compound; symmetry; case; theory; remark; result; expt.
Cs₂Sr₂HfTi₂O₈F₂; Fmm2; -; r²SCAN+rVV10; -; bulk modulus B 74 GPa; -
TmYBi₂(101̄4) surface; R3̄m; slab: large; BEEF-vdW, on RPBE's structures; -; "E_ads(H) from BEEF-vdW 0.83 eV; adsorption energy ΔE_ads of CO calculated with the BEEF-vdW functional -0.68 eV; ΔE_H* − ΔE_CO* (BEEF-vdW) 1.51 eV"; -
TiO₂ (titanium dioxide); Pmmn; -; HSE06; -; net magnetic moment μ 0.00 μB per atom; -
La₄AlN₃; P4mm; -; r2SCAN; -; "density 6.22 g/cc; energy relative to the most stable decomposition products 21 meV per atom; cohesive energy Ec 5.46 eV/atom; DOS(EF) 0.33 per eV per atom"; -
AgCuIn₂Te₂Se₂; C2; neutral Va_Te center; r²SCAN+rVV10; -; change in net magnetic moment per vacancy 0.00 Bohr magnetons; -
ilmenite-type NiMnO₃; R3̄; -; r²SCAN+rVV10; -; "largest atom-resolved magnetic moment 2.42 Bohr magnetons; μ0M 0.25 T; energy advantage of parallel spin alignment over the best alternative arrangement -118 meV per magnetic atom"; ordered moment 2.2 μB (for Mn, neutron diffraction), saturation magnetisation 0.126 T (ilmenite, 298 K)
RbSc₉Zr₄O₂; P6̄m2; -; r²SCAN, for its lowest face; -; work function Φ 2.71 eV; -
Mo2O3; Ia-3; (111) surface, on: cation, u: Mo 1; r²SCAN+U with 1 eV on Mo; -; "Ead of CO on a metal(loid) cation -1.60 eV; Ead of H₂O on a metal(loid) cation -1.07 eV; cation-site adsorption energy of CO relative to that of H₂O -0.52 eV"; -
NaBa₄B₃N₆; Im3̄m; -; PBEsol; -; "density 4.75 g/cc; energy relative to the most stable decomposition products -36 meV per atom"; density 4.61 g/cm³ (cubic, calculated from X-ray cell)
GaAsO4; Cmcm; -; HSE06; -; enthalpy of formation -1.52 eV/atom; GaAsO4 (P3121): formation enthalpy -240.6 kcal/mol (298 K)
Ba₅LaZn₂Ta₄O₁₈(0001) surface; P3; -; r2SCAN; -; surface energy per unit area 0.55 J m-2; -
Ge₂SeS; R3m; -; HSE06; -; enthalpy of formation -0.16 eV/atom; -
Zn7GeF16; Pm; -; HSE06; -; calculated energy band gap 4.24 eV; -
Y₂MgB₄O₁₀; P2₁/c; -; HSE06; -; calculated energy band gap 7.01 eV; -
Ac2O2Te; P-3m1; -; r2SCAN; -; "hydrogenic donor ionization energy ED 33.4 meV; hydrogenic donor radius 14.7 angstrom; total (electronic + ionic) dielectric constant ε0 for screening of a point charge 14.6"; -
Ge₁₁Se₂₀F₄; P4̄; -; r²SCAN+rVV10; -; "density 4.59 g/cc; energy relative to the most stable decomposition products 12 meV per atom; cohesive energy Ec 3.54 eV/atom"; -
Ba₃ZnO₄(0001) surface; R3̄c; -; r2SCAN; -; valence band maximum below the vacuum level 3.24 eV; -
TaCo₄Ga₃(212) surface; Pmmn; -; r2SCAN; -; surface energy per unit area 1.96 J m-2; -
Ca₈O₇(O₂); Immm; -; r²SCAN+rVV10; -; V/N 13.6 Å³ per atom; -
ScVO₄ (scandium vanadate); C2/m; (001) face; HSE06, as a correction to r²SCAN+rVV10; the crystal distorts in a learned potential; "E_vac − E_VBM (HSE06) 7.84 eV; HSE06 electron affinity of the most stable surface 4.18 eV"; -
MnF₂ (manganese(II) fluoride); Pbca; -; r²SCAN+U; -; "density 4.37 g/cc; energy relative to the most stable decomposition products 5 meV per atom"; MnF2 (tetragonal, P42/mnm): density 3980 kg/m³, or 3.98 g/cm³ (298 K)
4H-tin disulfide; -; -; r²SCAN+rVV10; -; enthalpy of formation -0.52 eV/atom; SnS2 (P-3m1): formation enthalpy -154 kJ/mol, or -0.532 eV/atom (298 K)
Ba₃N₂ (barium nitride); Ia3̄; no spin; r2SCAN; -; "density 5.30 g/cc; cohesive energy Ec 3.65 eV/atom"; Ba3N2 (phase not stated): density 4.8 g/cm³ (298 K)
Li₄Ga₂RhTi₄IrO₁₆; P2₁; -; r2SCAN; -; net magnetic moment μ 0.00 μB per atom; -